Q: What does DFT-r2SCAN give for an O atom (bonded to 3 Ga at 1.83 to 1.95 Å) in a-InGaZnO4 at a low density of 5.24 g/cm³ (defect-free, melt-quenched sample 1) (remark: such values missed their lab check; a learned potential made the glass)?
A: The oxygen-17 quadrupolar coupling C_Q is 4.19 MHz and the quadrupolar asymmetry parameter ηQ is 0.73.